r2SCAN predicts that the (1 1 0) facet of orthorhombic CuHf3C [Cmcm] (6.3 Å film) has a workfunction of 3.21 eV.
LDA predicts that monoclinic CdCaI4 [C2/m] has a calculated largest eigenvalue gap in the neighborhood of the Fermi level of 2.164 eV and a calculated highest occupied to lowest unoccupied eigenvalue gap of 2.164 eV.
HSE03 gives tetragonal Ni4GeSi [P4mm] a DOS near EF (about ±0.4 eV) of 0.204 states/eV per atom.
AM05 gives the (10-10) facet of hexagonal AgAlO2 (silver aluminium oxide) [P6_3/mmc] (12.5 Å film) an E_vac − E_CBM of 4.03 eV.